Simulation summary

## Ba₂Pd₆AlSb (R-3m)
DFT (r2SCAN) results
formation energy: -0.69 eV atom⁻¹

## ScHfZr2Ti4 (Amm2)
DFT (PBEsol) results
formation energy: 0.04 eV atom⁻¹

## BaCuSi (P4/nmm)
r2SCAN-L results
remark: doubtful: it includes the strain energy of another functional's geometry
formation energy: -0.30 eV atom⁻¹

## NiAu2In (I4/mmm)
DFT (LDA) results
remark: doubtful: it includes the strain energy of another functional's geometry
formation energy: -0.03 eV atom⁻¹

## Cd₅Se₃Te₂ (Imm2)
hybrid DFT (HSE06) results
formation energy: -0.68 eV atom⁻¹

## V₂Sn₃Te₁₀ (C2/m)
BLYP results
remark: doubtful: it includes the strain energy of another functional's geometry
formation energy: -0.01 eV atom⁻¹

## Sn₃O₄ (P2₁/c)
hybrid DFT (HSE06) results
remark: doubtful: it includes the strain energy of another functional's geometry
formation energy: -1.47 eV atom⁻¹

## ZrTiSi₄ (P-1)
DFT (r2SCAN) results
formation energy: -0.57 eV atom⁻¹

## Fr8HfZrTe8 (Amm2)
hybrid DFT (HSE06) results
formation energy: -1.15 eV atom⁻¹

## HfP₂O₆ClF (P3m1)
SCAN+rVV10 results
formation energy: -2.85 eV atom⁻¹

## W₂SeTe₃ (Pmc2₁), atomically thin sheet, 1 ML
PET-MAD-S 1.6 (machine-learned potential) results
remark: doubtful: it includes the strain energy of another functional's geometry
formation energy: -0.19 eV atom⁻¹

## WMo₂Ge₆ (Fmmm)
MACE-MPA-0 (machine-learned potential) results
formation energy: -0.09 eV atom⁻¹

## MnPdNiGa (I-4m2)
DFT (PBEsol) results
formation energy: -0.33 eV atom⁻¹

## Y2PdGe2 (P4/mbm)
MS-B86bl results
remark: doubtful: it includes the strain energy of another functional's geometry
formation energy: -0.96 eV atom⁻¹

## Ni2In-type FeNiGe
DFT (r2SCAN) results
remark: not the ground state
formation energy: -0.12 eV atom⁻¹

## Pt₅Au₄ (I4/mmm)
hybrid DFT (HSE06) results
remark: doubtful: it includes the strain energy of another functional's geometry
formation energy: 0.04 eV atom⁻¹

## MoReS₄ (C2/m)
GAM results
remark: doubtful: it includes the strain energy of another functional's geometry
formation energy: -0.26 eV atom⁻¹

## WRh₅ (P-62m)
r2SCAN+D3(BJ)-ATM+SOC results
remark: doubtful: it includes the strain energy of another functional's geometry
formation energy: -0.17 eV atom⁻¹

## MgZn₆Ga₂ (Immm)
SevenNet-0 (machine-learned potential) results
formation energy: -0.01 eV atom⁻¹

## CaRh₂B₂ (Fddd)
r2SCAN+SOC results
formation energy: -0.69 eV atom⁻¹

## Ba₂Au (Fd-3m)
hybrid DFT (HSE06) results
remark: doubtful: it includes the strain energy of another functional's geometry
formation energy: -0.50 eV atom⁻¹

## Zr₄Ta₂C₅ (C2/m)
DFT (r2SCAN) results
formation energy: -0.98 eV atom⁻¹

## Mg₂SbAsTe₄Br₂ (Cm)
DFT (r2SCAN) results
formation energy: -0.72 eV atom⁻¹

## MoSe₂ (Pa-3)
revTPSS results
remark: doubtful: it includes the strain energy of another functional's geometry
formation energy: -0.14 eV atom⁻¹
measured: MoSe2 (P63/mmc): formation enthalpy = -234.4 kJ/mol, or -0.8098 eV/atom (298 K, fluorine combustion calorimetry)